Computed values

[SCAN] wurtzite boron phosphide (P6₃mc, #186), +0.8% biaxial strain in the (11-20) plane: hole mass (harmonic mean over directions) = 0.357 m_e, energy relative to the unstrained cell = 1.629 meV/atom, mean in-plane stress, positive in tension = 3.686 GPa
[GGA-PBEsol] Li₂ClF (P4/mmm, #123) (remark: doubtful): hole mass (harmonic mean over directions) = 0.930 m_e
[GGA-PBEsol] GaAlN₂ (P3m1, #156), -2.4% biaxial strain in the (0001) plane: hole mass (harmonic mean over directions) = 0.584 m_e, shear modulus (Hill average) = 113.0 GPa, Young's modulus (Hill average) = 290.6 GPa, elastic constant C11 = 402.5 GPa, elastic constant C12 = 169.4 GPa
[PBE+D3(BJ)] zinc silicon nitride (ZnSiN₂) (P3m1, #156), +2% biaxial strain in the (0001) plane: hole mass (harmonic mean over directions) = 0.656 m_e, energy relative to the unstrained cell = 9.999 meV/atom, mean in-plane stress, positive in tension = 7.358 GPa
[GGA-PBE] cubic sodium sulfide (remark: doubtful): hole mass (harmonic mean over directions) = 0.986 m_e
[GGA-PBE] Al₂AsSb (P4̄m2, #115): hole mass (harmonic mean over directions) = 0.198 m_e
[GGA-PBE] potassium fluoride (KF) (Fm3̄m, #225) (remark: doubtful): hole mass (harmonic mean over directions) = 2.954 m_e
[RPBE] rocksalt barium sulfide (Fm3̄m, #225), +1.5% biaxial strain in the (111) plane, other dimensions held: hole mass (harmonic mean over directions) = 0.636 m_e
[PBEsol+D3(BJ)] KS3Br (R3m) (remark: doubtful): hole mass (harmonic mean over directions) = 4.018 m_e
[GGA-PBEsol] MgHgS2 (P-4m2), -3% uniaxial strain along [001]: hole mass (harmonic mean over directions) = 0.339 m_e, shear modulus (Hill average) = 16.16 GPa, Young's modulus (Hill average) = 44.39 GPa, elastic constant C11 = 92.22 GPa, elastic constant C12 = 41.68 GPa
[r²SCAN] TiSiO4 (I-4m2) (remark: doubtful: the cell's symmetry or starting geometry may have kept it from a lower structure): hole mass (harmonic mean over directions) = 1.651 m_e
[GLLB-SC] indium phosphide (InP), +0.75% biaxial strain in the (001) plane: hole mass (harmonic mean over directions) = 0.173 m_e; vs lab value: unstrained InP (zincblende, F-43m): hole mass 0.6 m_e
[GGA-PBEsol] Ga2AlPAs2 (I-4m2): hole mass (harmonic mean over directions) = 0.171 m_e, shear modulus (Hill average) = 44.63 GPa, Young's modulus (Hill average) = 111.7 GPa, elastic constant C11 = 142.9 GPa, elastic constant C12 = 27.37 GPa
[DFT-LDA] RbLiSe (P4/nmm, #129), on the lattice of RbLiS: hole mass (harmonic mean over directions) = 0.736 m_e
[GLLB-SC] tetragonal calcium tungstate (remark: doubtful): hole mass (harmonic mean over directions) = 2.230 m_e
[GGA-PBE] antifluorite rubidium sulfide, +1.6% biaxial strain in the (001) plane, other dimensions held (remark: doubtful): hole mass (harmonic mean over directions) = 3.024 m_e
[MS2] ScAlN₂ (P4̄m2, #115), on the lattice of GaAlN2: hole mass (harmonic mean over directions) = 1.716 m_e
[GGA-PBEsol] HfPtSi (F4̄3m, #216), +2.4% biaxial strain in the (001) plane: hole mass (harmonic mean over directions) = 0.392 m_e, shear modulus (Hill average) = 67.37 GPa, Young's modulus (Hill average) = 177.0 GPa, energy relative to the unstrained cell = 14.39 meV/atom, mean in-plane stress, positive in tension = 5.264 GPa
[DFT-LDA] NaCl-type strontium telluride, +1.2% biaxial strain in the (110) plane: hole mass (harmonic mean over directions) = 0.308 m_e, energy relative to the unstrained cell = 2.422 meV/atom, mean in-plane stress, positive in tension = 0.899 GPa
[GLLB-SC] carbon dioxide-V: hole mass (harmonic mean over directions) = 1.626 m_e
[rSCAN] w-boron nitride: hole mass (harmonic mean over directions) = 0.668 m_e
[GGA-PBE] rocksalt calcium selenide, +0.75% uniaxial strain along [001]: hole mass (harmonic mean over directions) = 0.404 m_e, energy relative to the unstrained cell = 0.459 meV/atom, uniaxial stress, positive in tension = 0.706 GPa
[LAK] Al₂PSb (P4̄m2, #115), +1.5% uniaxial strain along [001]: hole mass (harmonic mean over directions) = 0.264 m_e, energy relative to the unstrained cell = 1.461 meV/atom, uniaxial stress, positive in tension = 1.249 GPa
[LAK] ceria (CeO₂) (Fm3̄m, #225), -2% uniaxial strain along [111] (remark: doubtful): hole mass (harmonic mean over directions) = 1.492 m_e